Calculated properties

Task: estimate the PET-MAD-S 1.6 (machine-learned potential) result for TiPdSn (space group F-43m) (keeping the HfPdSn lattice) (remark: without LO-TO splitting).
Answer: highest Γ-point phonon frequency 189 cm^-1

Task: estimate the DFT-PBEsol result for Na2CsNbO4 (space group I-42m) (-2% biaxial strain in the (001) plane) (remark: without LO-TO splitting).
Answer: highest Γ-point phonon frequency 807 cm^-1